Q: What does r²SCAN+U give for the (10-11) surface of FeGaO3 (P6_3/mmc, hexagonal) (remark: may be polar)?
A: The surface energy is 1.70 J/m2.

Q: What does r²SCAN+rVV10 give for the (201) surface of BiTaCl8 (Pnma, orthorhombic)?
A: The surface energy is 0.10 J/m2.

Task: estimate the r²SCAN+rVV10 result for the (21-31) surface of Ac4AgGeP3 (R3m, rhombohedral).
Answer: surface energy 0.82 J/m2

Task: estimate the r2SCAN result for the (311) surface of VMo (Fd-3m, cubic).
Answer: surface energy 3.25 J/m2

Q: What does r2SCAN give for the (001) surface of ordered Ta0.5Nb0.5Mn2Sn (P4/mmm, tetragonal)?
A: The surface energy is 1.48 J/m2.

Q: What does r²SCAN+rVV10 give for the (103) surface of AuAs2P (I-42d, tetragonal)?
A: The surface energy is 0.50 J/m2.

Task: estimate the r2SCAN result for the (110) surface of antiperovskite Rb3AuO (Pm-3m, cubic).
Answer: surface energy 0.23 J/m2

Task: estimate the r2SCAN result for the (102) surface of Ca2ReO4 (Pbca).
Answer: surface energy 1.42 J/m2

Q: What does r2SCAN give for the (100) surface of Mn4Pd2Cu2N (I4/mmm, tetragonal)?
A: The surface energy is 1.49 J/m2.

Task: estimate the r²SCAN+rVV10 result for the (0001) surface of Zn2ScAlSeS4 (R3m, rhombohedral) (remark: may be polar).
Answer: surface energy 0.56 J/m2

Task: estimate the r²SCAN+rVV10 result for the (001) surface of ZnSn2Sb2 (I41/amd).
Answer: surface energy 0.54 J/m2

Q: What does r2SCAN give for the (010) surface of Mn5Fe5Si6 (Amm2, orthorhombic)?
A: The surface energy is 2.07 J/m2.

Task: estimate the r2SCAN result for the (310) surface of TiBe (Pm-3m, cubic).
Answer: surface energy 2.83 J/m2

Q: What does r2SCAN give for the (02-21) surface of V12Cu3Ga4AlN4 (R3, rhombohedral)?
A: The surface energy is 2.54 J/m2.

Task: estimate the r2SCAN result for the (20-21) surface of LaPtIn (P-62m, hexagonal).
Answer: surface energy 1.03 J/m2

Task: estimate the r²SCAN+D4 result for the (100) surface of SiF4 (I-43m, cubic).
Answer: surface energy 0.11 J/m2

Task: estimate the r²SCAN+rVV10 result for the (116) surface of InGaSnGe2Te (Pmma, orthorhombic).
Answer: surface energy 0.73 J/m2

Q: What does r2SCAN give for the (100) surface of AlSbO4 (Cmmm)?
A: The surface energy is 0.81 J/m2.

Task: estimate the PBEsol result for the (11-22) surface of AlTiMo3N6 (P6_322, hexagonal).
Answer: surface energy 2.20 J/m2

Q: What does r²SCAN+rVV10 give for the (113) surface of Li3CaCuTe3 (P2_1/m, monoclinic)?
A: The surface energy is 0.44 J/m2.

Q: What does r2SCAN give for the (103) surface of W4Tc (P4_2/mmc, tetragonal)?
A: The surface energy is 3.56 J/m2.

Task: estimate the r2SCAN result for the (101) surface of Pb2Ta2O7 (Ima2).
Answer: surface energy 0.87 J/m2

Task: estimate the r2SCAN result for the (10-10) surface of B6P (R-3m).
Answer: surface energy 3.45 J/m2

Q: What does r2SCAN give for the (133) surface of Hf2Si (Fddd, orthorhombic)?
A: The surface energy is 2.27 J/m2.

Q: What does r2SCAN give for the (213) surface of anatase-type ZrO2 (I4_1/amd, tetragonal)?
A: The surface energy is 1.22 J/m2.
As measured, ZrO2 (amorphous) has a mean surface energy of 0.7 J/m² (surface enthalpy, derived from experimental data).

Q: What does r2SCAN give for the (10-10) surface of HfNbMn3Ge (P6_3mc, hexagonal)?
A: The surface energy is 2.02 J/m2.

Task: estimate the r2SCAN result for the (100) surface of CuAlSeS (Pna21).
Answer: surface energy 0.54 J/m2

Q: What does r2SCAN give for the (010) surface of Ta4CoN2 (Cmcm, orthorhombic)?
A: The surface energy is 2.63 J/m2.

Q: What does r2SCAN give for the (001) surface of WFe3C (P4/mmm)?
A: The surface energy is 1.85 J/m2.

Q: What does r2SCAN give for the (110) surface of AlPO4 (I4_1, tetragonal)?
A: The surface energy is 0.67 J/m2.

Task: estimate the r2SCAN result for the (21-31) surface of Ca2Si (P-62m).
Answer: surface energy 0.80 J/m2

Q: What does r²SCAN+rVV10 give for the (103) surface of BaCdInBi2 (I-4m2) (remark: perhaps lowered by a distortion)?
A: The surface energy is 0.32 J/m2.